DFT results

Crystal, Space group, Case, Theory, Remark, Result
ordered NiGe0.125Si0.875, No. 8, "(001) biaxial strain, ε = +0.8%", GFN1-xTB (tight binding), doubtful: it relaxed to a cell whose proportions differ from the given one's by over 8%, E_strain 0.453 meV/atom; average in-plane stress (σxx + σyy)/2 (tensile > 0) 0.392 GPa
corundum-type gallium(III) oxide, -, +1% [0001] uniaxial strain, PET-OMAD-S (machine-learned potential), -, E_strain 0.841 meV/atom; axial stress under uniaxial loading (tensile positive) 2.713 GPa